* Sc2RhIn [Fm-3m], spin-orbit: if heavy: linear response in r²SCAN r2SCAN e-ph coupling parameter λ (incl. SOC correction, if any) 0.84
* SrPd2Ag3 [P6/mmm]: linear response in r²SCAN r2SCAN e-ph coupling parameter λ (incl. SOC correction, if any) 0.17
* KNi2Ga9 [P-62m], spin-orbit: if heavy: linear response in r²SCAN r2SCAN e-ph coupling parameter λ (incl. SOC correction, if any) 0.52
* 4H-silver [P63/mmc]: linear response in r²SCAN r2SCAN e-ph coupling parameter λ (incl. SOC correction, if any) 0.15
* YNi4In6 [I-42m]: linear response in r²SCAN r2SCAN e-ph coupling parameter λ (incl. SOC correction, if any) 0.18
* AuCu3-type YIn3 [Pm-3m]: linear response in r²SCAN r2SCAN e-ph coupling parameter λ (incl. SOC correction, if any) 0.51
* Ru5CuAl6 [Immm]: linear response in r²SCAN r2SCAN e-ph coupling parameter λ (incl. SOC correction, if any) 0.20
* Li2LaGa4 [R-3m]: linear response in r²SCAN r2SCAN e-ph coupling parameter λ (incl. SOC correction, if any) 0.37
* ZrGe [Cmcm], spin-orbit: if heavy: linear response in r²SCAN r2SCAN e-ph coupling parameter λ (incl. SOC correction, if any) 0.25
* Sc2BeSi3 [Fmmm]: linear response in r²SCAN r2SCAN e-ph coupling parameter λ (incl. SOC correction, if any) 0.14
* D023-ZrGa3: linear response in r²SCAN r2SCAN e-ph coupling parameter λ (incl. SOC correction, if any) 0.26
* LaZn5 [P6/mmm]: linear response in r²SCAN r2SCAN e-ph coupling parameter λ (incl. SOC correction, if any) 0.56
* MoRu3 [P63/mmc]: linear response in r²SCAN r2SCAN e-ph coupling parameter λ (incl. SOC correction, if any) 0.77